UCo2Ni2Pb [Imm2, #44]
functional: AM05
largest spin moment on one atom: 0.000 μB

TaIr [Pm-3m]
functional: SCAN
calculated band gap: 0.00 eV

ZrIr2Co [P4/mmm, #123], biaxial ε_∥ = -3.6%, (100) plane
functional: mBEEF
density of states within about 0.2 eV of the Fermi level: 0.742 states/eV per atom
mean Fermi velocity: 4.375 10⁵ m/s
energy relative to the unstrained cell: 59.67 meV/atom
mean in-plane stress, positive in tension: -19.38 GPa

NbPb2S5Se [P3m1]
functional: hybrid DFT (HSE06)
density of states within about 0.2 eV of the Fermi level: 0.209 states/eV per atom